- Ge–Ge bond oxidation in GeH2F-GeH3 (a germanium cluster model) by H2O2 in aqueous solution, 3 extra explicit H2O, [etchant] = 1 M, one-step oxidation, not the lowest path found: ωB97M-V/C-PCM//B3LYP-D4 (remark: this method missed its lab check; ωB97M-V's barriers for Ge and SiGe are far above those from measured etch rates) ΔG‡ at 25 °C (maximum rise in G from the reactants or any prior minimum) 138.1 kJ/mol
- F⁻-induced Hf–N scission under aqueous conditions in the Hf(OH)3-NHHf(OH)3 cluster model of an oxidized hafnium nitride surface, microsolvated by 3 extra waters, 1 mol/L etchant, metal binds the entering ligand first: ωB97M-V/C-PCM//B3LYP-D4 (remark: this method missed its lab check; the metal has fewer neighbors than in many solids, so may react far more easily than its film; the metal may hold too few waters; ωB97M-V's barriers on metals are below measured ones; forms with a further bridge, which can be much lower, were left out) ΔG‡ at 25 °C (maximum rise in G from the reactants or any prior minimum) 97.7 kJ/mol, log10 of the reaction rate per bond in 1/s from the Eyring equation at 25 °C with 1 M etchant -4.3